DFT results

Compound	Symmetry	System	Theory	Computed smallest direct gap [eV]
ordered Ga0.8Al0.2P0.4As0.6	R3m, no. 160	-0.75% biaxial strain parallel to (0001)	rSCAN	1.415
GeSi2N4	Pm	-1% uniaxial strain along [001]	GFN1-xTB (tight binding)	4.069
InTaCl8	P2	-	PBEsol0	4.578
ordered GaSe0.5S0.5	P-6m2, no. 187	under uniaxial strain of -2.4% in the [11-20] direction	HSE06@PBE	1.999